Calculated properties

Task: estimate the DFT-PBEsol result for Ca2Ge2Ni (C2/m).
Answer: ΔH_f -0.63 eV/atom